Simulation summary

According to HSE06, the (111) surface of Cs2CeCl6 (Fm-3m) (18.3 Å film) has a ⟨d$_{NN}$⟩ of 2.860 Å, a z$_{max}$ − z$_{min}$ of the slab's atomic positions of 15.47 Å and a minimum distance between any two atoms of 2.595 Å.
At the PBEsol level, a (100) thin film of Sc-Zr-Co compound ScZr$_{2}$Co (about 9 Å thick (on the ordered crystal's own axes), with Fe for the outermost Co) shows a ⟨d$_{NN}$⟩ of 2.470 Å, a vertical height h between the lowest and highest atoms of 8.115 Å and a distance from a substituted site to the nearest host atom in the film of 2.459 Å.
According to PBEsol, a (001) film of Ba2CoN2 (about 13 Å thick (on the ordered crystal's own axes), with O for the outermost N) has a ⟨d$_{NN}$⟩ of 2.173 Å, a vertical height h between the lowest and highest atoms of 10.01 Å and a distance from a substituted site to the nearest host atom in the film of 1.812 Å.
According to r2SCAN, the (11$\bar{2}$0) face of magnesium nickel silicide Mg$_{2}$NiSi (No. 194) (10.2 Å film) has a ⟨d$_{NN}$⟩ of 2.502 Å, a z$_{max}$ − z$_{min}$ of the slab's atomic positions of 8.779 Å and a minimum distance between any two atoms of 2.220 Å.
At the r2SCAN level, the (010) face of niobium platinum silicide NbPtSi (No. 62) (3.8 Å film) shows a ⟨d$_{NN}$⟩ of 2.434 Å, a z$_{max}$ − z$_{min}$ of the slab's atomic positions of 2.373 Å and a minimum distance between any two atoms of 2.410 Å.
At the HSE06 level, the (010) face of beryllium zinc sulfide BeZnS$_{2}$ (No. 26) (12.5 Å film) shows a ⟨d$_{NN}$⟩ of 2.160 Å, a z$_{max}$ − z$_{min}$ of the slab's atomic positions of 10.60 Å and a minimum distance between any two atoms of 2.122 Å.
At the r2SCAN level, the (100) face of Ru-Pt-Pd compound RuPt$_{4}$Pd$_{3}$ (No. 139) (5.8 Å film) shows a ⟨d$_{NN}$⟩ of 2.697 Å, a z$_{max}$ − z$_{min}$ of the slab's atomic positions of 4.000 Å and a minimum distance between any two atoms of 2.655 Å.
According to r2SCAN, the (100) face of V-Au compound VAu$_{3}$ (No. 129) (7.8 Å film) has a ⟨d$_{NN}$⟩ of 2.649 Å, a z$_{max}$ − z$_{min}$ of the slab's atomic positions of 6.715 Å and a minimum distance between any two atoms of 2.322 Å.
At the r2SCAN level, the (110) face of vanadium tantalum niobium carbide VTaNbC$_{3}$ (No. 107) (6.5 Å film) shows a ⟨d$_{NN}$⟩ of 2.094 Å, a z$_{max}$ − z$_{min}$ of the slab's atomic positions of 4.570 Å and a minimum distance between any two atoms of 1.957 Å.
According to r2SCAN, the HgZn$_{4}$S$_{2}$Te$_{3}$(11$\bar{2}$0) surface (No. 160) (4.1 Å film) has a ⟨d$_{NN}$⟩ of 2.406 Å, a z$_{max}$ − z$_{min}$ of the slab's atomic positions of 3.159 Å and a minimum distance between any two atoms of 2.253 Å.
According to r2SCAN, the (010) face of Ba-Mg-In compound Ba$_{6}$Mg$_{2}$In (No. 69) (14.9 Å film) has a ⟨d$_{NN}$⟩ of 3.647 Å, a z$_{max}$ − z$_{min}$ of the slab's atomic positions of 11.98 Å and a minimum distance between any two atoms of 3.593 Å.
At the PBEsol level, the (110) surface of Cs3Te2Se2 (P-1) (13.1 Å film) shows a ⟨d$_{NN}$⟩ of 2.977 Å, a z$_{max}$ − z$_{min}$ of the slab's atomic positions of 10.88 Å and a minimum distance between any two atoms of 2.389 Å.
At the r2SCAN level, the (010) surface of CoPt2Cu4 (Immm) (7.2 Å film) shows a ⟨d$_{NN}$⟩ of 2.493 Å, a z$_{max}$ − z$_{min}$ of the slab's atomic positions of 5.592 Å and a minimum distance between any two atoms of 2.423 Å.
According to r2SCAN, the (001) face of Ti-Cu-Al compound Ti$_{3}$Cu$_{2}$Al$_{4}$ (No. 12) (6.8 Å film) has a ⟨d$_{NN}$⟩ of 2.528 Å, a z$_{max}$ − z$_{min}$ of the slab's atomic positions of 5.181 Å and a minimum distance between any two atoms of 2.424 Å.
At the HSE06 level, the Ag$_{2}$SiSe$_{3}$(100) surface (No. 36) (18.0 Å film) shows a ⟨d$_{NN}$⟩ of 2.378 Å, a z$_{max}$ − z$_{min}$ of the slab's atomic positions of 16.27 Å and a minimum distance between any two atoms of 2.224 Å.
At the r2SCAN level, the (101) face of Nb-Rh compound NbRh (No. 123) (9.1 Å film) shows a ⟨d$_{NN}$⟩ of 2.682 Å, a z$_{max}$ − z$_{min}$ of the slab's atomic positions of 6.720 Å and a minimum distance between any two atoms of 2.673 Å.
According to r2SCAN, the (11$\bar{2}$0) face of hafnium zirconium niobium nitride HfZr$_{2}$NbN$_{4}$ (No. 160) (7.9 Å film) has a ⟨d$_{NN}$⟩ of 2.132 Å, a z$_{max}$ − z$_{min}$ of the slab's atomic positions of 6.447 Å and a minimum distance between any two atoms of 2.014 Å.
According to r2SCAN, the (11$\bar{2}$0) face of Ca-Y-Rh-Sn compound CaYRh$_{4}$Sn$_{2}$ (No. 187) (6.7 Å film) has a ⟨d$_{NN}$⟩ of 2.691 Å, a z$_{max}$ − z$_{min}$ of the slab's atomic positions of 4.578 Å and a minimum distance between any two atoms of 2.600 Å.
At the PBEsol level, the (001) surface of BaTiS4 (C2/c) (11.1 Å film) shows a ⟨d$_{NN}$⟩ of 2.309 Å, a z$_{max}$ − z$_{min}$ of the slab's atomic positions of 10.26 Å and a minimum distance between any two atoms of 2.073 Å.
At the r2SCAN level, the (11-20) surface of Ca2LaZn2Ga2 (R-3m) (6.6 Å film) shows a ⟨d$_{NN}$⟩ of 2.783 Å, a z$_{max}$ − z$_{min}$ of the slab's atomic positions of 4.642 Å and a minimum distance between any two atoms of 2.518 Å.
At the r2SCAN level, the (010) face of calcium arsenide CaAs$_{2}$ (No. 62) (7.6 Å film) shows a ⟨d$_{NN}$⟩ of 2.594 Å, a z$_{max}$ − z$_{min}$ of the slab's atomic positions of 6.067 Å and a minimum distance between any two atoms of 2.416 Å.
At the r2SCAN level, the (110) face of barium strontium silicide BaSrSi (No. 216) (13.6 Å film) shows a ⟨d$_{NN}$⟩ of 3.291 Å, a z$_{max}$ − z$_{min}$ of the slab's atomic positions of 11.34 Å and a minimum distance between any two atoms of 3.151 Å.
At the HSE06 level, the (010) surface of BaSnS3 (Pnma) (3.9 Å film) shows a ⟨d$_{NN}$⟩ of 2.516 Å, a z$_{max}$ − z$_{min}$ of the slab's atomic positions of 3.404 Å and a minimum distance between any two atoms of 2.348 Å.
At the HSE06 level, the Ti$_{2}$N$_{2}$S(010) surface (No. 36) (8.9 Å film) shows a ⟨d$_{NN}$⟩ of 1.919 Å, a z$_{max}$ − z$_{min}$ of the slab's atomic positions of 8.277 Å and a minimum distance between any two atoms of 1.719 Å.
At the r2SCAN level, the (110) face of Hf-Cu compound HfCu$_{2}$ (No. 139) (4.6 Å film) shows a ⟨d$_{NN}$⟩ of 2.561 Å, a z$_{max}$ − z$_{min}$ of the slab's atomic positions of 2.377 Å and a minimum distance between any two atoms of 2.512 Å.
According to HSE06, the ordered PbSe$_{0.5}$Te$_{0.5}$(001) surface (No. 141) (9.4 Å film) has a ⟨d$_{NN}$⟩ of 3.002 Å, a z$_{max}$ − z$_{min}$ of the slab's atomic positions of 6.661 Å and a minimum distance between any two atoms of 2.901 Å.
According to PBEsol, the (100) face of Ni-Ag-Cu compound NiAgCu$_{5}$ (No. 107) (6.6 Å film) has a ⟨d$_{NN}$⟩ of 2.441 Å, a z$_{max}$ − z$_{min}$ of the slab's atomic positions of 5.633 Å and a minimum distance between any two atoms of 2.366 Å.
At the r2SCAN level, the (110) surface of Ba8CuGa2 (C2/m) (10.8 Å film) shows a ⟨d$_{NN}$⟩ of 3.354 Å, a z$_{max}$ − z$_{min}$ of the slab's atomic positions of 12.16 Å and a minimum distance between any two atoms of 3.223 Å.
At the r²SCAN+D3(BJ) level, an isolated sheet of niobium sulfide Nb$_{7}$S$_{12}$ (No. 12) (2 layers) shows a ⟨d$_{NN}$⟩ of 2.461 Å, a vertical height h between the lowest and highest atoms of 21.65 Å and a mean spacing of neighbouring layers of 12.33 Å.
According to r2SCAN, the (100) face of yttrium hafnium zirconium nitride YHf$_{2}$Zr$_{3}$N$_{6}$ (No. 12) (6.9 Å film) has a ⟨d$_{NN}$⟩ of 2.225 Å, a z$_{max}$ − z$_{min}$ of the slab's atomic positions of 4.824 Å and a minimum distance between any two atoms of 2.132 Å.
According to r2SCAN, the (010) face of Pd-Ag-Sn compound PdAg$_{4}$Sn (No. 12) (8.5 Å film) has a ⟨d$_{NN}$⟩ of 2.791 Å, a z$_{max}$ − z$_{min}$ of the slab's atomic positions of 6.974 Å and a minimum distance between any two atoms of 2.779 Å.
According to r2SCAN, the (100) face of hafnium copper silicide HfCu$_{2}$Si$_{2}$ (No. 139) (3.7 Å film) has a ⟨d$_{NN}$⟩ of 2.395 Å, a z$_{max}$ − z$_{min}$ of the slab's atomic positions of 2.071 Å and a minimum distance between any two atoms of 2.323 Å.